Task: estimate the PET-MAD-S 1.6 (machine-learned potential) result for Hg₄MgS₃Te₂ (R3m, No. 160).
Answer: volume per atom 29.3 Å^3/atom

Q: What does BEEF-vdW give for BaCaBiF (P4/nmm)?
A: The G_Hill is 13.59 GPa, the Young's modulus E in the Hill approximation is 34.96 GPa, the single-crystal elastic constant C11 is 49.43 GPa, the single-crystal elastic constant C12 is 16.87 GPa and the single-crystal elastic constant C13 is 20.07 GPa.

Q: What does LAK give for BiHgRbBr₆ (P312, No. 149) (remark: doubtful)?
A: The reciprocal of the direction-averaged inverse hole effective mass is 6.961 m0.

Task: estimate the DFT (PBEsol) result for MgCuInTe2S (Cm).
Answer: volume per atom 27.4 Å^3/atom

Task: estimate the HISS+SOC result for ScAgS2 (P3m1).
Answer: calculated band-gap energy 3.11 eV

Task: estimate the DFT (r2SCAN) result for Ru2Al3 (I4/mmm) (+3.38% shear strain between [100] and [001]).
Answer: frequency of the lowest Γ-point optical mode (negative values denote imaginary frequencies) 146.4 cm⁻¹

Q: What does DD-RSH-CAM give for BaSrAl2Ga2O8 (P-3) (+1% biaxial strain in the (0001) plane, other dimensions held)?
A: The calculated minimum direct band gap is 7.381 eV.

Task: estimate the hybrid DFT (HSE06) result for Au2SbSn (Pm) (remark: doubtful: it includes the strain energy of another functional's geometry).
Answer: formation energy -0.03 eV atom⁻¹